La$_{3}$GdY$_{4}$Bi$_{4}$ (C2/m) by PBEsol -> energy of mixing from LaYBi and GdYBi in the I4/mmm structure 6.647 meV/atom, Poisson's ratio (Hill average) 0.247, longitudinal speed of sound in a polycrystal 3.552 km/s, transverse speed of sound in a polycrystal 2.059 km/s, elastic Debye temperature 220.5 K